Relaxed structures from a DFT study of the reaction Ni(Cp)* → Ni* + (Cp)* on Ni/Si-terminated NiSi(111) precovered with 10.4 O per nm²

They can include metastable forms and reference structures, such as a clean host or a free molecule. Learned potentials proposed many of the starting structures, and made any amorphous part.

A slab (Ni42O12Si48), relaxed in rev-vdW-DF2 with the first 51 atoms held:
102
Lattice="12.2077 0 0 -3.6401 9.4845 0 0 0 25" pbc="T T F"
Si 10.925 0.632 6
Si 5.643 3.794 6
Si 0.36 6.955 6
Ni 10.224 2.833 6.214
Ni 4.942 5.995 6.214
Ni -0.341 9.156 6.214
Si 5.426 0.475 6.349
Si 0.144 3.637 6.349
Si 7.069 6.798 6.349
Si 1.746 1.488 6.425
Si 8.671 4.65 6.425
Si 3.389 7.811 6.425
Ni 3.874 2.291 6.56
Ni -1.409 5.453 6.56
Ni 5.516 8.614 6.56
Si 8.455 1.331 6.774
Si 3.172 4.492 6.774
Si -2.11 7.654 6.774
Ni 6.365 2.25 7.511
Ni 1.083 5.412 7.511
Ni 8.008 8.573 7.511
Ni -0.119 1.743 7.78
Ni 6.806 4.905 7.78
Ni 1.523 8.066 7.78
Si 9.998 2.662 8.517
Si 4.716 5.824 8.517
Si -0.567 8.985 8.517
Ni 2.372 1.702 8.731
Ni 9.297 4.863 8.731
Ni 4.015 8.025 8.731
Si 6.102 0.357 8.942
Si 4.499 2.505 8.866
Si 0.82 3.518 8.942
Si -0.783 5.667 8.866
Si 7.745 6.68 8.942
Si 6.142 8.828 8.866
Ni 8.229 1.16 9.077
Ni 2.947 4.321 9.077
Ni -2.336 7.483 9.077
Si 0.603 0.2 9.291
Si 7.528 3.361 9.291
Si 2.246 6.522 9.291
Ni 10.721 1.119 10.028
Ni 5.438 4.28 10.028
Ni 0.156 7.441 10.028
Ni 4.236 0.612 10.296
Ni -1.046 3.773 10.296
Ni 5.879 6.934 10.296
Si 2.147 1.531 11.033
Si 9.072 4.692 11.033
Si 3.789 7.854 11.033
Ni 6.697 0.549 11.251
Si 8.78 1.372 11.287
Si 5.174 2.377 11.339
Ni 1.366 3.724 11.3
Si 3.537 4.558 11.377
Si 6.855 8.701 11.437
Ni 0.461 0.005 11.49
Ni 7.316 3.168 11.539
Si -0.131 5.473 11.474
Ni 2.027 6.292 11.52
Ni 8.344 6.864 11.519
Si -1.702 7.709 11.606
Si -0.346 2.171 11.796
Si 6.594 5.423 11.818
Si 1.38 8.705 11.929
Ni 4.475 6.347 12.536
Ni 2.916 0.064 12.634
Ni 9.72 2.985 12.551
Ni 3.177 2.658 12.697
Ni 5.248 4.036 12.892
Ni -1.976 5.7 12.876
Ni 0.14 7.139 12.929
Ni 5.178 1.31 13.311
Si 9.578 0.533 13.369
Ni 7.847 8.81 13.459
Si 1.656 3.877 13.638
Ni 4.118 8.648 13.607
Si 2.46 6.806 13.693
Si 8.22 6.074 13.854
Ni 11.419 1.782 13.954
Si 5.473 7.113 14.433
Ni 1.516 8.658 14.351
O 0.242 3.659 14.487
Si 6.896 0.945 14.558
Si 8.734 3.351 14.58
O 2.5 5.211 14.572
O 7.147 7.189 14.617
Si -1.103 4.707 14.736
O 7.752 4.695 14.668
Si 1.898 0.149 14.753
O 0.298 0.42 14.782
Si 3.753 2.149 14.791
Si 4.246 4.784 14.753
Si -0.247 7.304 15.102
O 7.809 2.139 15.259
O 10.044 3.71 15.561
O 4.907 6.052 15.596
O -1.516 8.209 15.597
O 2.705 1.27 15.696
O 4.173 3.463 15.741
O -0.45 5.821 15.797
